Simulation summary

## Al3Cu2Fe (space group P4/mmm)
r²SCAN results
formation energy from the elements: -0.2 eV per atom

## Zn5Pr (space group P6/mmm)
r²SCAN results
product of resistivity and electron mean free path along the least favourable axis: 19.2 ×10⁻¹⁶ Ω m²

## Sr2CuSe3O9 (space group P-1)
r²SCAN results
hole effective mass at 13° from the a axis: 17 m0
hole mass 37° off the ab-plane normal: 28 m0

## Y8P4S3 (space group C2/m)
r²SCAN results
volume: 23 Å³ per atom

## Fe2CaI8 (space group C2/m)
r2SCAN+U+rVV10 results
net magnetic moment μ: 0.0 Bohr magnetons per atom

## K2RhS2 (space group Immm)
r²SCAN results
VB1–VB2 splitting in the spin channel of the VBM: 0.02 eV

## Ga2Au4Ca (space group I4/mmm)
r²SCAN results
hyperbolic bandwidth: 0.00 eV
average interband ε₂ between 800 and 2500 nm: 62

## BiLi2RbCl6 (space group R-3)
r2SCAN+rVV10 results
bulk modulus: 17 GPa

## SnGa3Pd4Ca2 (space group P-4m2)
r²SCAN results
CIELAB lightness L*: 88
CIELAB red-green coordinate a*: -1
b* coordinate in CIELAB colour space: 12
CIELAB chroma C*: 12

## OsReTi2 (space group Fm-3m)
r²SCAN results
n(Ti 3d) per atom summed over filled states: 2.9
band center ε_3d − E_F of occupied Ti states: -2.12 eV
n(Re 5d) per atom summed over filled states: 6.1
band center ε_5d − E_F of occupied Re states: -2.10 eV
n(Os 5d) per atom summed over filled states: 7.0
band center ε_5d − E_F of occupied Os states: -2.69 eV

## Ba2OSe (space group Cmc21)
r2SCAN+rVV10 results
shortest Ba–O bond length: 2.48 Å
shortest Ba–Se bond length: 3.12 Å

## Cd3(BO3)(PO4) (space group Pna21)
r²SCAN results
electron band mass: 0.41 m0